* AgCu2SbS4 [I-42m]: HSE06 hybrid DFT theoretical lowest direct bandgap 0.72 eV
* Ni2Ge3O6(CO3)2 [C2/m]: HSE06 hybrid DFT theoretical lowest direct bandgap 4.33 eV, theoretical band gap in the presence of spin-orbit coupling 4.31 eV, theoretical density 4.55 g/cm^3, energy relative to the most stable decomposition products 157 meV per atom
* CaFeScO4 [Pnma]: r²SCAN+U theoretical lowest direct bandgap 2.73 eV
* TaSiN3 [C2/m]: r2SCAN meta-GGA theoretical lowest direct bandgap 1.25 eV